DFT results

formula & space group & case & method & remark & result \\
\hline
layered hexagonal (held flat) Al0.67Sc0.33N with Hf on 4.17% of the cation sites and C on 4.17% of the anion sites & - & stress-free, one quasi-random Al30Sc16Hf2C2N46 cell & r2SCAN+rVV10 & - & mean Bader charge of Al 2.50 e; mean Bader charge of Sc 1.88 e; mean Bader charge of Hf 2.28 e; mean Bader charge of N -2.27 e; mean Bader charge of C -2.71 e \\
2H-AlN & - & Ca substitutional on Al, charge 0, spin 1/2, about Cs symmetry, nucleus: Al with 4 N at 1.86 to 1.90 Å, 1.9 Å from the atom with the most spin, mean of 2 alike & DD-PBE0 on HSE06 geometries & the isotropic part lacks core polarization & isotropic ²⁷Al hyperfine coupling a -27.6 MHz; axial ²⁷Al hyperfine coupling b (A∥ = a + 2b) 0.84 MHz \\
bond cleavage in H$_{2}$O* to yield OH* and H* on Mo(110) with an acetylacetonate adlayer of 2.3 ligands nm⁻² & - & 1.75 nm² cell, acac: acetylacetonate & optB88-vdW//rev-vdW-DF2 & the same calculation in rev-vdW-DF2 missed its lab check on clean surfaces' barriers; the layer has a lower arrangement that the search missed; the barrier may be too high, as the path starts above the reactants' lowest state; the clean surface's cell may differ in width & energy of the transition state less that on the clean surface, both relative to the gas 0.30 eV \\
CoSi$_{2}$ & #225 & random substitution of silicon by antimony, defect-to-lattice-site ratio 2.9:100, corresponding to 4% of the silicon positions & LDA on PBEsol geometries & - & density of states at the Fermi level 0.31 states/(eV atom) \\
otherwise clean GaAs(001)-β2(2×4) & - & reaction C(CH3)3* → H* + CH2C(CH3)2(g) (β-hydride elimination; the group's β H atom goes to the Ga atom that bore the alkyl) at a threefold atom at the trench's edge and the dimer atom that it bears (Ga-C(CH3)3 and bare As), 2.55 nm² cell & HSE06-D3(BJ)//r2SCAN+rVV10 & not checked against measurements & activation barrier 1.60 eV; reverse barrier (from the adsorbed products) 0.63 eV; overall barrier (largest rise from any state to a later one, desorption included) 1.60 eV \\
α-cristobalite SiO$_{2}$(101) surface with a single-silanol density of 4.9 nm⁻² & - & reaction O-WCl4* + BH3 → O-WHCl3* + BH2Cl (ligand swap with a co-reactant; following O-H* + WCl5 → O-WCl4* + HCl; the grafted W is bonded to one O and one OH of the surface), 1.63 nm² supercell & RPBE//r2SCAN+rVV10 & not checked against measurements & adsorption energy before reaction (negative if bound) -0.91 eV; reaction energy (from the separated reactants to the separated products) -0.52 eV; reaction energy (from the separated reactants to the separated products, at the best site found) -0.18 eV; reaction energy (from the separated reactants to the adsorbed products, before desorption) -0.71 eV; desorption energy of the gaseous product 0.19 eV \\
a-InGaZnO$_{4}$ surface with an areal OH density of 6.9 × 10¹⁴ cm⁻² & - & reaction O-H* + Sn(OMe)4 → O-Sn(OMe)3* + MeOH (first ligand exchange), cell area 1.16 nm² & r2SCAN+rVV10 & one patch of a glass that a learned potential made & length of the new Sn-O bond in the product 1.96 Å \\
amorphous In-Ga mixed oxide with a molar In-to-Ga ratio of 2:1 & - & O atom (bonded to 2 In and 2 Ga; 3.76 Å from the defect) at an O vacancy (charge +2; the missing O was bonded to 2 In and 1 Ga; nearest metals Ga at 2.0 Å, In at 2.2 Å, In at 2.6 Å, In at 3.0 Å and Ga at 3.4 Å) & HSE06 on r2SCAN geometries & such values missed their lab check; a learned potential made the glass & quadrupole coupling C_Q of ¹⁷O 4.00 MHz \\
m-ZrO$_{2}$ & - & Ga substitutional on Zr, q = +2, S = 3/2, approximately C1 symmetry & DD-PBE0 on HSE06 geometries & a lower, rearranged state exists & net spin on all the Ga atoms -0.01 electrons; net spin on all the O atoms 3.11 electrons; net spin on all the Zr atoms -0.10 electrons \\
amorphous In-Zn oxide (In:Zn = 1:1) & - & O atom (bonded to 2 In and 2 Zn; 3.33 Å from the defect) at an O vacancy (charge +2; the missing O was bonded to 2 In and 2 Zn; nearest metals Zn at 2.4 Å, In at 2.5 Å, Zn at 2.7 Å, In at 2.8 Å and Zn at 2.9 Å) & LAK on r2SCAN geometries & such values missed their lab check; a learned potential made the glass & quadrupole coupling C_Q of ¹⁷O -2.36 MHz \\
Si(111), with one OH on each top Si atom & - & ordered monolayer of the aminosilane C10H17NSi (O-H* + R-SiMe2(NMe2) → O-SiMe2R* + HNMe2, R = phenyl), 2.23 molecules per nm², 2 per cell & rev-vdW-DF2 & - & mean number of bonds to the surface 1 per molecule; mean bond length from the molecule's Si to the surface's O 1.67 Å \\
cubic Y$_{2}$O$_{3}$ & - & Ta at an interstitial site, most stable configuration on the diffusion path & DFT (PBEsol) & not checked against measurements & relaxation volume (charge +2, Fermi level at the valence band top) 13.3 Å³; relaxation volume (charge +2, Fermi level at the conduction band bottom) 21.5 Å³ \\